orthorhombic TiSi in Pnma, no. 62, Ta$_\text{i}$ diffusion, axes b < c < a by r2SCAN (remark: not checked against measurements) → migration barrier within the (100) plane 1.75 eV, migration energy for three-dimensional diffusion 1.82 eV, highest saddle-point energy along the Ta diffusion path relative to bulk Ta 7.39 eV
alpha-cristobalite SiO$_{2}$ (101) surface carrying 4.9 × 10¹⁴ single silanols/cm², band of the rock of CH3 bonded to N (mixed with the antisymmetric deformation of CH3 bonded to N; the highest in wavenumber of 3 such; 3 modes per cell) at the reacting site after the step Zn-O-H* + Hf(NMe2)4 → Zn-O-Hf(NMe2)3* + HNMe2 (earlier: ZnMe2 binds at O-H and loses Me as CH4, then H2O replaces the grafted group's Me with OH, releasing CH4), 1.6 nm² cell by r2SCAN+rVV10 (remark: such values missed their lab check in r2SCAN+rVV10; the product may have lower forms) → mean harmonic wavenumber weighted by IR intensity 1277 cm^-1
triclinic ordered GeSe$_{0.75}$S$_{0.25}$ in P-1, no. 2, O substituting for S, an ordered alloy, with the pure elements as reservoirs by rev-vdW-DF2 with HSE06 band edges (remark: not checked against measurements) → midgap formation energy -1.14 eV, lowest-formation-energy charge state at midgap 0.00 e
clean anatase TiO$_{2}$(101), N atom (in C2H6N; bonded to 2 C, and to Ti of the surface; one of 2 alike) of the adsorbed product of the step Hf(NMe2)3* → Hf(NMe2)2* + NMe2* (earlier: Hf(NMe2)4 dissociates at its bond to NMe2), coverage 0.86 per nm² by r2SCAN+rVV10 (remark: the product may have lower forms) → bonded N–C distance 1.45 Å, nitrogen–titanium bond distance to the surface 1.89 Å, vertical position with respect to the top non-H surface atom prior to adsorption 2.5 Å
cubic RuSi in Pm-3m, no. 221, Be$_\text{i}$ diffusion by r2SCAN → Bader charge on Be at the saddle point 1.52 e, μ(Be) at the transition state 0 μB, relaxation volume at the saddle point 14.5 Å^3, d$_{min}$(Be-Si) at the TS 1.97 Å, d$_{min}$(Be-Ru) at the TS 2.00 Å
the reactant complex of the gas-phase addition Nb((CH3)3CN)(N(CH3)2)3 + BCl3 → Nb(BCl2NC(CH3)3)(N(CH3)2)3Cl, singlet by r2SCAN-D4//ωB97X-D3(BJ) (remark: not checked against measurements) → ΔH_298 with respect to the isolated reactants -169.3 kJ/mol
single Zn atom on free-standing ML 1T-HfS$_{2}$ with a top-bottom S vacancy pair at the shortest possible separation, where it lands by r2SCAN+rVV10 → nearest-neighbor Zn–S distance 2.58 Å
clean (10-10) surface of GaN, surface Ga atom (bonded to 3 N, and to C of the adsorbate; 0.1 Å above the adsorbate-free surface's top heavy atom; one of 2 alike) beside reacted AlMe3 (split into CH3Al (on Ga and N) and 2 × CH3 (on Ga)), coverage 1.01 per nm² by r2SCAN on r2SCAN+rVV10 geometries (remark: other products may be lower) → ground-state Bader charge of Ga 1.48 e, Bader charge on Ga in the core-hole state, including the charge of the hole 1.78 e
amorphous HfO$_{2}$ bearing 6.7 OH groups per square nanometer, C atom (in C4H10AlO; bonded to 3 H and C; one of 2 alike) of the adsorbed product of the step O-H* + AlMe2(OiPr) → O-AlMe(OiPr)* + CH4, coverage 0.84 per nm² by r2SCAN on r2SCAN+rVV10 geometries (remark: one small patch, and a learned potential made the glass; the product may have lower forms) → ground-state Bader charge of C -0.03 e, Bader charge on C in the core-hole state, including the charge of the hole -1.11 e, adsorbate's uptake of Bader electrons in response to core ionisation (overstates the charge transfer) 0.10
GeSe$_{2}$ (amorphous), one Xe atom, at one cell's bottleneck, centred 2.5 Å from the nearest atom of the undisturbed glass, closest contact Xe to Se 3.16 Å by r2SCAN+rVV10 (remark: not checked against measurements; a learned potential made the glass; the top is approximate, as no saddle converged) → permeation energy barrier ΔE$_{perm}$ (top of the easiest pathway through the glass, with the free gas as zero) 1.30 eV, diffusion energy barrier ΔE$_{diff}$ (top of the easiest pathway through the glass, with the lowest-energy site as zero) 1.57 eV, ΔZPE (permeation barrier) 0.01 eV
initially bare 4H-SiC(11-20), after adsorbing 7.5 S per nm², reaction 1/2 S2(g) → S(surface), 1.07 nm² cell by rev-vdW-DF2//r2SCAN+rVV10 (remark: r2SCAN+rVV10 missed its lab check on metals) → average ΔE of reaction over the coverage range from zero to the present coverage -2.25 eV, average ΔE of reaction over the coverage range from 3.7 per nm² to the present coverage -2.09 eV
cubic GaAs in F-43m, no. 216, substitutional Mg on the Ga site at the As core of the vacancy Frank partial, Burgers vector 1/3⟨111⟩, line along ⟨110⟩, fault plane (111), lowest core structure found, one defect per 16.0 Å of line by r2SCAN → nearest-neighbor distance of Mg at the dislocation core, charge state -1 2.63 Å, net atomic charge of Mg at the dislocation core from Löwdin population analysis, charge state -1 1.41 e, distance from the dislocation core center to the most stable site, q = -1 3.9 Å, ΔV/V (Voronoi) of its most favorable site in the clean core (q = -1) 16.5 %
inward diffusion of O at the TiN(100) surface, the most weakly bound atom of an adsorbed layer of 5.6 O atoms/nm² (4 per cell), with the others left on the surface, from its most stable site on the surface to that up to 2.15 Å deep by BEEF-vdW + harmonic transition-state theory on rescaled rev-vdW-DF2 geometries and vibrations (remark: not checked against measurements; metastable, as a structure with a displaced host atom lies lower; a lower route may have been missed) → log10 k (k in s⁻¹) at 200 °C -17.0, log10 k (k in s⁻¹) at 300 °C -11.9, log10 k (k in s⁻¹) at 400 °C -8.3
HI dissociation (HI* → H* + I*) on Al/Co-terminated CoAl(110) carrying 3.3 preadsorbed I per square nanometre, 0.91 nm² cell by RPBE//rev-vdW-DF2 (remark: not checked against measurements) → reaction energy with each species adsorbed separately -2.38 eV
WS2, recoiling W atom, 2H polytype, bonded to 6 S, 150-atom cell at 0 K, at r2SCAN+rVV10's lattice, kicked about 3° off [-1010], 38° from pointing at a bonded neighbour, on a line that passes 1.5 Å from the S atom 1.9 Å ahead by r2SCAN molecular dynamics → max. PKA displacement (E$_{PKA}$ = 6.91 eV) 0.83 Å, max. PKA displacement (E$_{PKA}$ = 11.9 eV) 1.15 Å, max. PKA displacement (E$_{PKA}$ = 17.2 eV) 1.39 Å, max. PKA displacement (E$_{PKA}$ = 24.8 eV) 1.66 Å, max. PKA displacement (E$_{PKA}$ = 29.7 eV) 2.40 Å, max. PKA displacement (E$_{PKA}$ = 35.7 eV) 4.07 Å
Lu–Pb pair (neutral atoms, isolated), lowest electronic state found, relative to the separate atoms by scalar-relativistic CCSD(T) (remark: not checked against measurements; lacks spin-orbit coupling, which matters here) → pair potential V(r) at r = 1.2 Å 139.9 eV, pair potential V(r) at r = 1.3 Å 93.31 eV, pair potential V(r) at r = 1.4 Å 62.63 eV, pair potential V(r) at r = 1.5 Å 42.09 eV, pair potential V(r) at r = 1.6 Å 28.23 eV, pair potential V(r) at r = 1.8 Å 12.37 eV
bare (0001) β-Si$_{3}$N$_{4}$, Co atom (in C12H9Co2O6; bonded to 5 C and Co; one of 2 alike) of reacted dicobalt hexacarbonyl tert-butylacetylene (split into C12H9Co2O6 (on N and Si) and H (on N)), coverage 0.67 per nm² by r2SCAN on r2SCAN+rVV10 geometries (remark: the surface is metastable, as it has a lower form; other products may be lower) → ground-state Bader charge of Co 0.60 e, Bader charge on Co in the core-hole state, including the charge of the hole 0.41 e, adsorbate's uptake of Bader electrons in response to core ionisation (overstates the charge transfer) 0.28, highest minus lowest initial-state Co 2p3/2 core-level shift (CLS) among like atoms 0.07 eV
aqueous conversion of [WO2(C2H3O2)(OH)(H2O)2] (distorted octahedral, singlet, ligand bound by 1 carboxyl O) to [WO2(C2H4O2)(OH)2(H2O)] (octahedral, singlet, ligand bound by 1 carboxyl O, protonated at carboxyl O), balanced by liquid water; ligand, in any protonation state: acetate by ωB97M-V/SMD//B3LYP-D4 with no outer waters (remark: not checked against measurements) → ΔG° at 25 °C -5.0 kJ/mol
dissociation of adsorbed CH$_{3}$OH into CH$_{2}$OH* and H* on Ir(111) bearing 1.9 hexafluoroacetylacetonate per nm², 1.61 nm² cell, hfac: hexafluoroacetylacetonate by rev-vdW-DF2 (remark: not checked against measurements) → reaction energy with each species adsorbed separately 0.04 eV
SnO$_{2}$ (amorphous), one Kr atom, at one cell's lowest site, centred 2 Å from the nearest atom of the undisturbed glass, closest contact Kr to O 2.74 Å by PBE0-D3(BJ) on r2SCAN+rVV10 geometries (remark: not checked against measurements; a learned potential made the glass; bonds of the glass change) → E(host + dissolved gas) − E(host) − E(free gas) 2.09 eV
gaseous SnClI3, name: chlorotriiodotin by binary-encounter-Bethe (BEB) theory on Hartree-Fock orbitals with an ωB97M-V threshold (remark: this method missed its lab check) → maximum total electron ionization cross section σ$_{max}$ 21.1 Å²
attack of OH⁻, accompanied by N(CH$_{3}$)$_{4}$⁺, that cleaves the Si–Ge bond of SiH$_{2}$(OH)-GeH$_{3}$ (a molecular model of SiGe) in water, 3 further explicit waters, etchant at 1 mol/L, its parts already together, associative path by LC-ωPBE-D3(BJ)/SMD//B3LYP-D4 (remark: this method missed its lab check) → relative free energy of the product complex (PC) at 25 °C, with the sum of the isolated reactants set to zero -90.7 kJ/mol
wurtzite ZnO (10-10) slab model (space group P63mc, 6 cation layers, no substrate), 2×1 cell, bare, doped with 1 Ca for Zn per 34 Å² cell, dopants in the outermost cation layer by PBEsol on r2SCAN+rVV10 geometries (remark: the same calculation in r2SCAN+rVV10 missed its lab check) → E(Ca at site) − E(Ca at mid-film), negative if favorable -0.370 eV per Ca
cubic CoSi$_{2}$ in Fm-3m, no. 225, cleavage along a (111) plane doped with Sb at Si sites, fluorite-type structure, 2.05 Sb per nm² or 1 per 4 primitive cells of the plane, neutral cell, cut between atomic planes 1.53 Å apart, with Si outermost on both sides by RPBE on rescaled r2SCAN geometries (remark: not checked against measurements) → change in unrelaxed cleavage energy per Sb atom with respect to the pristine crystal -1.57 eV, ideal cleavage strength (rigid separation, estimated at the opening where the r2SCAN stress peaks) 21.4 GPa, peak traction change Δσ$_{max}$/σ$_{max}$,0 relative to the pure crystal (estimated at the r²SCAN peak opening) -15.0 %